Simulation summary

| crystal | space group | system | method | calculated lowest direct band-gap energy E_dir [eV] |
|---|---|---|---|---|
| WMoSSe3 | Pm | -0.8% uniaxial strain along [010] | PBE0@PBE | 2.389 |